When polar orthorhombic (Pca21) ZrO2 with Mg on 3.12% of the cation sites and compensating vacancies on 1.56% of the O sites ((001) film at 0% biaxial strain, one quasi-random Zr31MgO63 cell, single domain, axis 1 the long one and 3 along the polarization as counted from fluorite) is calculated with DFT (PBEsol) (remark: not checked against measurements), the e33 piezoelectric coefficient is -1.38 C m⁻², the e31 piezoelectric coefficient is -1.37 C m⁻², the e32 piezoelectric coefficient is -1.72 C m⁻², the e15 piezoelectric coefficient is -0.24 C m⁻² and the e24 piezoelectric coefficient is 0.75 C m⁻².
When an intermediate in the gas-phase ligand metathesis RhCl(PF3)2 + SiH2Cl2 → RhH(PF3)2 + SiHCl3 (S = 0, has the new Rh–H bond and the Rh–Cl bond to be cleaved, lacks the other reacting bonds) is calculated with r²SCAN-D4//ωB97X-D3(BJ) (remark: not checked against measurements), the relative enthalpy ΔH at 298 K (isolated reactants taken as zero) is -100.2 kJ/mol.
When HCHO* → HCO* + H* on Ir(111) precovered with 13.6 F/nm² (lateral cell area: 1.03 nm²) is calculated with optB88-vdW//rev-vdW-DF2 (remark: the same calculation in rev-vdW-DF2 missed its lab check on clean surfaces' barriers; any barrier to entering the layer is left out), the saddle-point energy with respect to the gaseous reactant is -1.08 eV.
When gaseous NiCl2(NMe3) is calculated with PBE0-D3(BJ), the triplet → BS singlet spin-state energy ΔE is 43.5 kJ/mol.
When the reaction RuO3(OH)* + H2 → RuHO3* + H2O on TiN(111), with a full layer of O in the places of the next N, and H on one O in three, carrying the product of O-H* + RuO4 → O* and (RuO4·H)* (slab cell with a surface area of 0.93 nm²) is calculated with r²SCAN+rVV10 (remark: not checked against measurements; the reference surface relaxed to a lower form), the reaction energy with the products still adsorbed, referenced to the separated reactants is -1.32 eV, the net reaction energy with reactants and products at infinite separation is 0.05 eV and the byproduct desorption energy, E_des is 1.37 eV.
When Co on Ga's site in zinc-blende GaAs (F-43m) (charge -1, 3 unpaired electrons) is calculated with hybrid DFT (HSE06) (remark: its small supercell probably lowers the symmetry), the isotropic on-site force constant of Co is 9.4 eV/Å².
We ran transition-state theory on optB88-vdW//r²SCAN+rVV10 on tetrakis(dimethylamido)hafnium adsorbed on a full inhibitor layer of bis(dimethylamino)dimethylsilane (bound by SiMe2(NMe2)2 + H* → SiC4H12N* + C2H7N; 2.1 per nm²), less one molecule per cell, on a-SiO2 with an OH site density of 4.1 sites/nm² (1.45 nm² supercell, gas pressure 10 Pa) (remark: not checked against measurements; one patch of a glass that a learned potential made; the reference layer relaxed to a lower form; the slab has a lower form; with estimated vibrations) and found that its lg θ_eq for molecular adsorption at 250 °C, with no reactions considered is -5.3.
We ran r²SCAN-D4//ωB97X-D3(BJ) on gaseous MnO2F (name: fluorodioxomanganese) (remark: not checked against measurements; a ground state's spin is unsure) and found that its adiabatic IP (cation undergoes rearrangement) is 10.76 eV, its vertical EA is 2.38 eV and its VDE (anion) is 3.07 eV.
We ran harmonic transition-state theory on RPBE//rev-vdW-DF2 on the reaction Pt(cyclo[CCHCHCHCH])* → Pt* + cyclo[CCHCHCHCH]* on Si-terminated PtSi(011) (axes b < a < c) (remark: the saddle has no imaginary mode on a rigid slab) and found that its log10(k_f/s⁻¹) at 200 °C is 7.1, its log10(k_f/s⁻¹) at 300 °C is 8.1, its log10(k_f/s⁻¹) at 400 °C is 8.9 and its log10 k_b (s⁻¹ per site, unit coverages) at 300 °C is 10.2.
We ran RPBE ΔSCF on r²SCAN+rVV10 geometries on a surface Al atom (bonded to 6 Ni and 4 Al, and to F of the adsorbate; 0.1 Å above the adsorbate-free surface's top heavy atom; one of 2 alike) beside reacted XeF2 (split into Xe (with no bond to the surface) and 2 × F (on Al)) on bare, unpassivated (110) NiAl (surface concentration Γ = 1.08 nm⁻²) (remark: its lab check passed, but had no case like this; other products may be lower) and found that its Al 2p3/2 chemical shift referenced to the substrate's own Al 2p3/2 line is 0.49 eV.
When a N dopant on a Si site (N_Si) in zinc-blende Si0.5Ge0.5 (atomically ordered alloy, net charge 0, point symmetry -43m) is calculated with DFT (r2SCAN) (remark: the cell may be too small; may depend on the cell's size and k-points), the ⟨d(N–Ge)⟩ over 4 Ge neighbors of the defect N is 2.145 Å and the net integrated spin magnetization is 1 μ_B.
We ran rev-vdW-DF2 on an ordered monolayer of the phosphonic acid C6H6F9O3P (R-PO(OH)2 → RPO3H* + ½ H2, R = 1H,1H,2H,2H-perfluorohexyl) on clean Cu(111) (surface density 2.6 molecules per nm², 1 in each cell) and found that its number of tail bonds in the gauche conformation is 0 per cell, its average number of bonds between adsorbate and surface, N_b is 3 per molecule and its average O–Cu bond length (molecule–surface) is 2.14 Å.